PBE+D3(BJ) predicts that a neutral native aluminum interstitial in chalcopyrite copper aluminum diselenide in I$\bar{4}$2d, No. 122 (32-atom supercell) has a calculated largest energy gap near the Fermi level of 0.434 eV and a calculated energy separation between the highest filled and lowest empty states of 0.000 eV. Experiment gives undoped CuAlSe2 (chalcopyrite, I-42d) a band gap of 2.7 eV (direct).
DFT-LDA predicts that Sn3GeS6Se2 in C2/m has a mass density of 4.838 g/cm^3, an average nearest-neighbour interatomic distance of 2.497 Å, a cell length a of 12.33 Å, a unit-cell edge length b of 7.397 Å, a unit-cell edge length c of 7.095 Å and a β (conventional cell) of 124.3 deg.